First-principles data

According to PET-OMat-S (machine-learned potential), TlAlPAs in Cm has a Hill-averaged shear modulus G_H of 29.87 GPa, an isotropic Young's modulus in the Voigt–Reuss–Hill (VRH) scheme of 76.03 GPa, a Poisson's ratio (Voigt–Reuss–Hill average) of 0.273, a polycrystalline longitudinal elastic wave velocity v_l of 4.190 km s⁻¹, a polycrystalline transverse sound velocity of 2.343 km s⁻¹ and a Debye temperature (elastic) of 263.0 K.
At the DFT-PBEsol level, GaAl₃N₄ (gallium aluminum nitride) in R-3m (-1% isotropic strain within the (0001) plane) shows an elastic strain energy of 3.824 meV/atom and an average in-plane stress (tensile positive) of -7.170 GPa.
At the MACE-MPA-0 (machine-learned potential) level, Ta5NbTe6 in P-62m (remark: doubtful: it relaxed to a cell whose proportions differ from the given one's by over 8%) shows a Hill-averaged shear modulus G_H of 62.53 GPa, an isotropic Young's modulus in the Voigt–Reuss–Hill (VRH) scheme of 166.6 GPa, a highest phonon frequency at q = 0 for the cell used in the calculation of 173.0 1/cm, a Poisson's ratio (Voigt–Reuss–Hill average) of 0.332, a polycrystalline longitudinal elastic wave velocity v_l of 4.586 km s⁻¹ and a polycrystalline transverse sound velocity of 2.298 km s⁻¹.
At the DFT-PBEsol level, TlSbTeO₆ in P312 (-1% isotropic strain within the (0001) plane) shows a volume per atom of 16.5 Å^3/atom.
According to GW (G₀W₀@HSE06), Al₇P₂As₂Sb₃ in I-4m2 has a calculated minimum direct energy gap of 1.710 eV.
At the DFT (r2SCAN) level, NbRh2Cu in P4/mmm shows a cell parameter a of 3.980 Å, a unit-cell edge length c of 3.544 Å, a density of 10.72 g/cm³ and a nearest-neighbor distance averaged over all atoms of 2.664 Å.
At the HSEsol level, Hf₂ZrC₂ (hafnium zirconium carbide) in R-3m shows an electronic DOS in a window of about ±0.2 eV centered on the Fermi energy of 0.382 states/eV per atom.
According to DFT (LDA), TiSn₂Se₆ (titanium tin selenide) in C2/m (remark: without LO-TO splitting) has a top zone-centre optical mode of 272 1/cm.